Computed values

gaseous Mo(CO)(N2), name: carbonyl(dinitrogen)molybdenum / CCSD(T)//ωB97X-D3(BJ) (remark: a ground state's spin is unsure) / VIE 6.44 eV
Re [P63/mmc, hexagonal], Ru on Re's site at the I2 stacking fault on (0001) / r²SCAN / Bader charge on Ru at the site closest to the fault plane -0.29 e / dNN(Ru), site closest to fault plane 2.719 Å / Bader charge of Ru far from the fault -0.28 e / shortest bond length of Ru in the bulk-like region away from the fault 2.713 Å / ΔV_rel at a site remote from the fault plane -1.3 Å^3
the aqueous cleavage of the Si-Si bond of SiH3-SiH3 (a cluster model of silicon) by HF2⁻ with NH4⁺, 3 further explicit waters, etchant at 1 mol/L, its parts already together, associative path / r2SCAN-D4/SMD//B3LYP-D4 (remark: this method missed its lab check) / relative Gibbs energy of the pre-reactive complex (25 °C, separated reactants as zero) 26.4 kJ/mol / ΔG of TS1 for Si-F bond formation at 25 °C with respect to the separate reactants 80.2 kJ/mol / ΔG(INT) vs. separated reactants (adduct, 25 °C) 66.2 kJ/mol / ΔG(TS2) vs. separated reactants (Si-Si breaks, H transfer, 25 °C) 104.6 kJ/mol / Gibbs free energy change from the separated reactants to the product complex at 25 °C -64.4 kJ/mol
isolated system of one neutral arsenic atom and one neutral lead atom, positive sign corresponds to δ+ on Pb, lowest electronic state obtained / scalar-relativistic r2SCAN / dipole moment with the atoms 0.35 Å apart -2.72 D / dipole moment with the atoms 0.4 Å apart -3.51 D / dipole moment with the atoms 0.45 Å apart -0.43 D / dipole moment with the atoms 0.5 Å apart 2.50 D / dipole moment with the atoms 0.6 Å apart 0.87 D / dipole moment with the atoms 0.7 Å apart 0.79 D